{"compound": "SrPdAuGa2", "space_group": "I-4m2", "method": "r2SCAN meta-GGA", "interband ε2 (0.5 eV)": 95, "interband ε2 (0.75 eV)": 33, "interband ε2 (1 eV)": 29, "interband ε2 (1.25 eV)": 27, "interband ε2 (1.5 eV)": 19, "interband ε2 (2 eV)": 12}
{"compound": "Mg2Ni5GaB2", "space_group": "#127", "method": "r2SCAN meta-GGA", "quadrupole coupling size (Ga) [MHz]": 12.3, "highest NQR line (Ga) [MHz]": 6.14, "field gradient Vzz (B) [×10²¹ V/m²]": -0.52, "field gradient's asymmetry (B)": 0.43, "quadrupole coupling size (B) [MHz]": 0.512, "highest NQR line (B) [MHz]": 0.264}
{"compound": "CeYC2Br2", "space_group": "#8", "method": "r2SCAN+rVV10", "nearest neighbours (C–C) [Å]": 1.33, "nearest neighbours (Y–C) [Å]": 2.33, "nearest neighbours (Ce–C) [Å]": 2.40, "nearest neighbours (Y–Br) [Å]": 2.89, "nearest neighbours (Ce–Br) [Å]": 2.99}
{"compound": "BaPdPtAl5", "space_group": "#44", "method": "r2SCAN meta-GGA", "electrons per atom (filled shells, Al 3p)": 2.2, "band centre from the Fermi level (filled shells, Al 3p) [eV]": -3.24}